DFT results

We ran DFT-PBEsol on the (101) facet of CuIr₄ (I4/m) (9.6 Å thick film) and found that its electronic density of states near the Fermi level (within about 0.2 eV) is 1.000 states/eV per atom.